Calculated properties

crystal	symmetry	theory	average volume per atom [Å3/atom]
VHf2WC4	Pmmm	GGA-PBEsol	10.8